DFT results

Hg(OH)F (space group P2_12_12_1, no. 19) was studied in r2SCAN shifted to the HSE06 gap, where its index of refraction along a at a wavelength of 589 nm equals 1.83, its RI at 589 nm (along b) equals 1.81 and its refractive index along the c axis at 589 nm equals 1.93.

Within r2SCAN+rVV10 shifted to the HSE06 gap, PdMo(NH3)4O4 (space group I4_1/amd, no. 141) is found to have a real part of the refractive index at 589 nm with the electric field perpendicular to c of 1.78 and a refractive index along the c axis at 589 nm of 1.72.

Within r2SCAN+rVV10 shifted to the HSE06 gap, RhAsCl2 (space group P3m1, no. 156) is found to have a real part of the refractive index at 589 nm with the electric field perpendicular to c of 2.95 and a refractive index along the c axis at 589 nm of 2.63.

CuTe2Br (space group P2_1/c, no. 14) was studied in r2SCAN+rVV10 shifted to the HSE06 gap, where its refractive index at 589 nm for light polarized nearly perpendicular to the ab plane equals 3.51, its RI at 589 nm (along b) equals 3.69 and its refractive index at 589 nm in a direction 3° from the a axis equals 3.88.

Within r2SCAN+rVV10 shifted to the HSE06 gap, Cs3Nb2S11 (space group P21/c) is found to have a RI at 589 nm (36° from the c axis) of 2.42, a RI at 589 nm (along b) of 2.49 and a refractive index at 589 nm in a direction 23° from the a axis of 2.56.

SrGa2O(BO3)2 (space group R32) was studied in r2SCAN shifted to the HSE06 gap, where its real part of the refractive index at 589 nm with the electric field perpendicular to c equals 1.59 and its refractive index along the c axis at 589 nm equals 1.57.

LiCuPu2O2Se2 (space group P-4m2) was studied in r2SCAN shifted to the HSE06 gap, where its real part of the refractive index at 589 nm with the electric field perpendicular to c equals 4.13 and its refractive index along the c axis at 589 nm equals 3.95.

Tl2YBiSe4 (space group P2/m, no. 10) was studied in r2SCAN+rVV10 shifted to the HSE06 gap, where its refractive index at 589 nm in a direction 6° from the a axis equals 3.96, its RI at 589 nm (along b) equals 4.17 and its refractive index at 589 nm for light polarized nearly perpendicular to the ab plane equals 4.20.